{"formula": "Ba2CaCdC4O12", "sg": "Pm", "xc": "mBEEF", "formation energy from the elements [eV atom⁻¹]": -2.29}
{"formula": "BaCaZnIn", "sg": "F-43m", "xc": "r²SCAN+rVV10", "formation energy from the elements [eV atom⁻¹]": -0.34}
{"formula": "Cu5Pb", "sg": "R32", "xc": "GGA-PBEsol", "formation energy from the elements [eV atom⁻¹]": 0.20}
{"formula": "Hf3P4", "sg": "I-43d", "xc": "MS1", "formation energy from the elements [eV atom⁻¹]": -0.98}
{"formula": "Hf2ZrAlC4", "sg": "Pmmm", "xc": "optPBE-vdW", "formation energy from the elements [eV atom⁻¹]": -0.59}
{"formula": "ordered NdP0.5Sb0.5", "sg": "P4/mmm", "xc": "GGA-PBEsol", "remark": "not the ground state; doubtful", "formation energy from the elements [eV atom⁻¹]": -1.18}
{"formula": "Ga7P4As3", "sg": "R3m", "xc": "PET-OMat-S (machine-learned potential)", "formation energy from the elements [eV atom⁻¹]": -0.37}
{"formula": "NaAuP2", "sg": "Cm", "xc": "r²SCAN", "remark": "doubtful: it relaxed to a cell whose proportions differ from the given one's by over 8%", "formation energy from the elements [eV atom⁻¹]": -0.35}
{"formula": "AsVO4", "sg": "I4_1/amd", "xc": "r²SCAN", "formation energy from the elements [eV atom⁻¹]": -1.70}
{"formula": "GaS", "sg": "P6_3/mmc", "case": "initialized in the NiAs-type phase", "xc": "r²SCAN+D3(BJ)", "formation energy from the elements [eV atom⁻¹]": -0.45, "lab value": "GaS (hexagonal, P63/mmc): formation enthalpy -209.2 kJ/mol (298 K)"}
{"formula": "Sr3OTe2", "sg": "P-3m1", "xc": "MS2", "remark": "doubtful: it includes the strain energy of another functional's geometry", "formation energy from the elements [eV atom⁻¹]": -1.94}
{"formula": "ZrNi2P2", "sg": "I4/mmm", "xc": "SCAN", "remark": "doubtful: it includes the strain energy of another functional's geometry", "formation energy from the elements [eV atom⁻¹]": -0.91}
{"formula": "MgZn2O3", "sg": "Immm", "xc": "LAK", "remark": "doubtful: it includes the strain energy of another functional's geometry", "formation energy from the elements [eV atom⁻¹]": -2.10}
{"formula": "MgRhCu2", "sg": "I4/mmm", "xc": "HSE", "formation energy from the elements [eV atom⁻¹]": -0.20}
{"formula": "MoNAs", "sg": "C2/m", "xc": "PET-MAD-S 1.6 (machine-learned potential)", "formation energy from the elements [eV atom⁻¹]": -0.09}
{"formula": "SrAu5Zn", "sg": "I-4m2", "xc": "r²SCAN", "formation energy from the elements [eV atom⁻¹]": -0.45}